Crystal & Symmetry & Case & Theory & Remark & Result \\
\hline
near-interface Sn_Ga plus H in an a-Al₂O₃/a-InGaZnO₄ stack & - & 2.5 Å into the a-InGaZnO₄ from interface 1 & DFT-HSE06 & one site in one model; includes a wider rearrangement of the stack; not checked against measurements & H dissociation energy to interstitial H 4.7 Å into a-InGaZnO₄, EF at the VBM of a-InGaZnO₄ -0.23 eV; EB, positive when bound, relative to interstitial H 4.7 Å deep in amorphous InGaZnO₄, EF at the centre of the amorphous InGaZnO₄ gap -0.23 eV; binding energy versus interstitial H 4.7 Å into amorphous InGaZnO₄, positive if bound, n-type limit with EF at the a-InGaZnO₄ CBM -0.23 eV \\
diamond-cubic Ge & - & substitutional Be, defects of charge -2 at 1 × 10²⁰ cm⁻³, no scattering by free electrons or holes & HSE06 (partly with r2SCAN force constants) + T-matrix and Boltzmann transport & the same calculation in r2SCAN missed its lab check on dopants that give free carriers; from a small supercell, whose images affect the defect strongly & mean phonon-defect scattering rate at 0.5 THz (mass perturbation only) 0.0078 ns⁻¹; mean phonon-defect scattering rate at 1 THz (mass perturbation only) 0.13 ns⁻¹; mean phonon-defect scattering rate at 1.5 THz (mass perturbation only) 0.70 ns⁻¹; mean phonon-defect scattering rate at 2 THz (mass perturbation only) 3.9 ns⁻¹; mean phonon-defect scattering rate at 3 THz (mass perturbation only) 28 ns⁻¹; mean phonon-defect scattering rate at 4 THz (mass perturbation only) 53 ns⁻¹ \\
gaseous SiF2I & - & name: difluoroiodosilyl radical & ωB97M-V//ωB97X-D3(BJ) & - & I 5p character of the excess-electron orbital in the relaxed anion 35 %; Si 3s character of the excess-electron orbital in the relaxed anion 28 %; Si 3p character of the excess-electron orbital in the relaxed anion 24 %; F 2p character of the excess-electron orbital in the relaxed anion 9 %; rms radius of the added electron's orbital at the anion equilibrium geometry 2.2 Å \\
reaction Mo(N(CH3)2)4* → Mo(N(CH3)2)3* + N(CH3)2* on Si-terminated tetragonal MoSi2(112) precovered with 3.6 N(CH3)2 per nm² & - & slab cell with a surface area of 1.65 nm² & RPBE//rev-vdW-DF2 & DFT didn't follow the whole path; the reactant is unbound in this method, so this means little & barrier height from the adsorbed reactant to the transition state 6.80 eV \\
amorphous InGaZnO₄ with a low mass density of 5.24 g cm⁻³ & - & O atom (bonded to 2 In and 1 Ga; 2.99 Å from the defect) at an O vacancy holding one H (charge -1; as H on metal; the missing O was bonded to 2 In and 1 Ga; nearest metals Ga at 1.8 Å, In at 2.2 Å, In at 2.5 Å, Ga at 3.2 Å and In at 3.5 Å) & LAK on r2SCAN geometries & such values missed their lab check; a learned potential made the glass; metals trap two of the electrons, and in HSE06 such forms are almost never as stable as charge +1; includes a lasting rearrangement of the glass & ¹⁷O quadrupolar coupling constant C_Q 4.80 MHz \\
Nb_W in free-standing monolayer 2H-WS₂ & - & - & DFT-HSE06 & depends on the cell's size; such values missed their lab check & trap level Et − Ev (0/+) -0.25 eV; trap depth Ec − Et (0/+) 2.61 eV; vacuum-referenced (+1/0) charge transition level -6.37 eV \\
elementary step CH₃CHCHC(CH₃)O* → CH₃CCHC(CH₃)O* + H* at the Al/Ni-terminated (110) surface of NiAl & - & - & r2SCAN+rVV10//rev-vdW-DF2 & the same calculation in rev-vdW-DF2 missed its lab check & barrier height from the adsorbed reactant to the transition state 0.87 eV; TS energy vs. gas-phase reactant -0.71 eV \\
amorphous oxide with a metal composition of In:Ga:Zn = 5:1:3 & - & O atom (bonded to 2 In and 1 Ga; 2.85 Å from the defect) at an O vacancy holding two H (charge +2; as one H on metal and a hydroxyl; the missing O was bonded to 2 In and 1 Zn; nearest metals In at 2.0 Å, In at 2.1 Å, Zn at 2.3 Å, In at 3.2 Å and Zn at 3.3 Å) & LAK on r2SCAN geometries & such values missed their lab check; a learned potential made the glass & ¹⁷O quadrupolar coupling constant C_Q 4.08 MHz \\
gas-phase reaction VCl3(NHMe) → VCl3 + NHMe & - & - & CCSD(T)//PBE0-D3(BJ) & not checked against measurements; the program warned about an electronic state & enthalpy of bond dissociation at 298 K 313.1 kJ mol⁻¹ \\
CH2CCHC adsorbed on Al/Ir-terminated IrAl(110) & - & - & optB88-vdW//rev-vdW-DF2 & the same calculation in rev-vdW-DF2 missed its lab check & formation energy relative to CH₄(g) and H₂(g) 5.15 eV \\
hydrolytic cleavage of the Si-C bond in aqueous Si(OH)F₂-CH₃ (a cluster representing a low-k OSG dielectric) & - & pure water, 3 explicit water molecules added, via the associative pathway & ωB97M-V/SMD//B3LYP-D4 & this method missed its lab check & Δ‡G at 25 °C (greatest increase from the reactants or any preceding local minimum) 164.6 kJ mol⁻¹; log10 of the per-bond transition state theory rate in s⁻¹ at 25 °C in pure H2O -16.0 \\
amorphous SiO2 with 4.1 OH per nm² & - & reaction O-H* + Si(OMe)4 → O-Si(OMe)3* + MeOH (first ligand exchange), 1.45 nm² cell & r2SCAN+rVV10 & one patch of a glass that a learned potential made & TS bond distance H-O, shorter of the two bonds formed in the reaction 1.16 Å; TS bond distance H-O, longer of the two bonds formed in the reaction 1.22 Å; transition-state interatomic distance of the Si–O bond made in the reaction 1.88 Å; TS bond length of the shorter of the two O–H bonds that are cleaved 1.19 Å; TS bond length of the longer of the two O–H bonds that are cleaved 1.22 Å; R(Si-O) in the transition-state geometry, bond broken 1.78 Å \\
amorphous In-Ga-Zn oxide (In:Ga:Zn = 1:1:4) & - & O atom (neighbours Zn at 1.97 Å (which has 3 O), Ga at 1.97 Å (5 O), Zn at 2.03 Å (4 O), In at 2.19 Å (6 O); 2.66 Å from the defect) at an O vacancy holding one H (charge -1; as H on metal; the missing O was bonded to 1 Ga and 2 Zn; nearest metals Zn at 1.6 Å, Zn at 1.7 Å, Zn at 2.1 Å, Zn at 2.2 Å and Zn at 3.3 Å) & HSE06 on r2SCAN geometries & such values missed their lab check; a learned potential made the glass; it may ionize in a larger cell; metals trap two of the electrons, and in HSE06 such forms are almost never as stable as charge +1; includes a lasting rearrangement of the glass & ¹⁷O quadrupolar coupling constant C_Q -2.55 MHz; electric field gradient asymmetry parameter 0.26 \\
CsCl-type LuPd & Pm3̄m & J ∥ [101̄] on (111), single crystal, Fuchs-Sondheimer-type diffuse surfaces with p = 0 & r2SCAN + a Boltzmann size-effect model & not checked against measurements; its bulk resistivity comes from a calculation that missed its lab check & square-wire resistivity at 295 K and 5 nm linewidth 25.2 μΩ cm; square-wire resistivity at 295 K and 10 nm linewidth 16.4 μΩ cm; square-wire resistivity at 295 K and 20 nm linewidth 11.9 μΩ cm \\
clean MgO(100) & - & Br atom (bonded to Mg of the surface; accepting an H bond from O) of reacted HBr (split into Br (on Mg) and H (on O)), 0.71 nm⁻² coverage & HSE06 ΔSCF on r2SCAN+rVV10 geometries & its lab check passed, but had no case like this; other products may be lower & Br 3d5/2 BE (vs. E_vac of the adsorbate-free surface, one-point calibration to experiment) 72.32 eV \\
neutral O atom interacting with a neutral Pt atom in vacuum & - & most stable electronic state found & scalar-relativistic r2SCAN & - & highest occupied molecular orbital energy at a separation of 0.5 Å -4.48 eV; highest occupied molecular orbital energy at a separation of 0.6 Å -5.31 eV; highest occupied molecular orbital energy at a separation of 0.7 Å -4.86 eV; highest occupied molecular orbital energy at a separation of 0.8 Å -4.59 eV; highest occupied molecular orbital energy at a separation of 0.9 Å -4.38 eV; highest occupied molecular orbital energy at a separation of 1 Å -4.33 eV \\
bare (101̄0) face of hexagonal wurtzite ZnO & - & reaction Zn* + 2 HCl(g) + CH3CN(g) → Zn vacancy holding 2 H + ZnCl2(CH3CN)(g) at a top Zn atom (originally bonded to 3 O), 1.34 nm² slab cell & HSE06-D3(BJ)//r2SCAN+rVV10 & not checked against measurements & ΔE_rxn per atom removed (overall reaction) -1.81 eV \\
HfZrO₄ & P2₁ & Zr-site In, alloy with ordered site occupancies & r2SCAN with HSE06 band edges + a polaron self-interaction correction & the carriers may be the host's own; a charge may not be stable; the host's gap may be too narrow; the carriers probably lie mostly on the host's atoms; this method missed its lab check & trap level Et − Ev (0/+) 0.71 eV; trap depth Ec − Et (0/+) 4.99 eV \\
hydroxylated monoclinic HfO₂(001) surface (7.6 bridging OH/nm²) & - & surface O atom (bonded to 2 Hf, and to Hf of the adsorbate; 0.1 Å below the adsorbate-free surface's top heavy atom) beside reacted Hf(NMe2)4 (turned into C8H25HfN4 (with H from the slab, on Hf and O)), 0.95 nm⁻² coverage & r2SCAN ΔSCF on r2SCAN+rVV10 geometries & its lab check passed, but had no case like this; other products may be lower & O 1s BE (vs. E_vac of the adsorbate-free surface, one-point calibration to experiment) 535.08 eV; oxygen 1s core-electron binding energy shift (ΔCEBE) from the same level in the substrate -0.22 eV; O 1s CLS in the initial-state approximation, relative to the substrate peak -0.22 eV; relaxation contribution to the O 1s chemical shift with respect to the substrate peak 0.00 eV \\
substitutional tungsten on the indium site with additional hydrogen in the vicinity of the amorphous Al₂O₃/bixbyite In₂O₃(001) interface & - & in bixbyite In₂O₃, 0.9 Å from interface 1 & DFT-r2SCAN & one site in one model; one charge is only metastable; the passivant doesn't stay bonded at the defect; its depth differs with its charge; the same calculation in HSE06 missed its lab check & +4/+3 ionization level above the VBM of bixbyite In₂O₃ 1.79 eV; +3/+2 ionization level above the VBM of bixbyite In₂O₃ 2.87 eV; +3/+1 ionization level above the VBM of bixbyite In₂O₃ 2.49 eV; +2/+1 ionization level above the VBM of bixbyite In₂O₃ 2.10 eV \\
Hf₂Hg & I4/mmm & - & RPBE + Boltzmann transport with electron-phonon scattering & the same calculation in r2SCAN missed its lab check on Hall coefficients for a constant mean free path; the lattice has imaginary phonons at 295 K in one or more functionals & low-field Hall coefficient R0 for H ∥ a at T = 295 K 0.467 ×10⁻¹⁰ m³/C; RH (ordinary, B → 0, B ∥ c, T = 295 K, negative if electron-like) 1.86 ×10⁻¹⁰ m³/C; ordinary RH at 295 K (low-field limit, directional average, negative if electron-like) 0.930 ×10⁻¹⁰ m³/C; lattice-scattering-limited Hall mobility at 295 K based on averages over directions 1.7 cm2/V·s \\
TaP & I4₁md & freestanding (100) thin film (t = 1.16 nm), 7 monolayers & DFT-r2SCAN & magnetic here, unlike the bulk, perhaps spuriously & max. site magnetic moment 0.26 Bohr magnetons; minimum local magnetic moment (negative if antiparallel to the largest) -0.06 Bohr magnetons; net total of the atom-resolved magnetic moments (28-atom cell) 0.47 Bohr magnetons \\
wurtzite Zn₀.₆₇Mg₀.₃₃O:Li (8.33% of cation sites) with compensating O vacancies (4.17% of O sites) & - & fully relaxed, single Zn₂₈Mg₁₆Li₄O₄₆ SQS & DFT-r2SCAN & the same calculation in r2SCAN+rVV10 missed its lab check & high-frequency dielectric constant perpendicular to the c axis 3.48; ε∞,∥ 3.55 \\
transition state of the gas-phase abstraction Ru(EtCp)2 + H → Ru(cyclo[C(CHCH3)CHCHCHCH])(EtCp) + H2 & - & doublet pathway & ωB97X-D3(BJ) & - & imaginary frequency magnitude 1355 cm⁻¹; net Hirshfeld charge on the first reactant moiety 0.03 e; net spin population on the first reactant fragment 0.55 \\
Hf-substituted perovskite BaTiO₃ (4 Hf on Ti sites per 8 formula units) & - & one quasi-random cell, stress-free, space group Cc, pseudocubic axes a ≤ b ≤ c, single domain at 0 K and fixed strain & DFT (LDA) & the same calculation in r2SCAN+rVV10 missed its lab check; the cell is polar, so this may be a frozen ferroelectric's response & min. principal dielectric constant (static) 53.3; intermediate principal value of the static permittivity tensor 59.5; largest principal static dielectric constant 61.2 \\
gaseous Ta(NMe2)2 & - & - & r2SCAN-D4//PBE0-D3(BJ) & - & energy of the quartet relative to the doublet 13.7 kJ/mol \\
gaseous MoF3Cl2 & - & name: dichlorotrifluoromolybdenum & ωB97M-V without VV10//ωB97X-D3(BJ) & not checked against measurements & electronic contribution to the mean static polarizability 10.9 Å^3 \\
polar orthorhombic (Pca21) ZrO₂ with Ba on 3.12% of the cation sites and compensating vacancies on 1.56% of the O sites & - & (001) film, +2% biaxial strain, Zr₃₁BaO₆₃ SQS cell, single domain, axis 1 = long axis, axis 3 ∥ P (fluorite reference) & r2SCAN+rVV10 & not checked against measurements & d33,f along the film normal -6.75 pm/V \\
NiCl₂ + N₂H₄ → Ni(NH₂NH)Cl + HCl (gas-phase protonolysis) & - & - & ωB97X-D3(BJ) & - & Ni–Cl interatomic distance for the bond that reacts in the first reactant 2.07 Å; MBO of the reacting Ni–Cl bond in reactant 1 1.15; first reactant's Hirshfeld charge on nickel 0.41 e; reacting H-N bond distance in reactant 2 1.02 Å; second-reactant Mayer bond order for the H–N bond that undergoes reaction 0.99 \\
baddeleyite (ZrO₂) & - & Zr-site Cr & DD-RSH-CAM & this method missed its lab check on levels & FWHM at 300 K of the luminescence from electron capture by a centre of charge 0 0.85 eV \\
NiCl2(10-14) & - & reaction Ni* + PF3(g) → Ni(PF3)* at a top Ni atom (originally bonded to 5 Cl), 1.44 nm² cell & ωB97M-V//r2SCAN+rVV10 & not checked against measurements & reaction energy of the ligand's uptake -0.57 eV \\
amorphous oxide with a metal composition of In:Ga:Zn = 1:2:1 & - & O atom (bonded to 1 In, 1 Ga and 1 Zn at 1.82 to 2.20 Å), pristine, quenched model 2 & HSE06 on r2SCAN geometries & such values missed their lab check; a learned potential made the glass & ¹⁷O quadrupolar coupling constant C_Q 5.41 MHz \\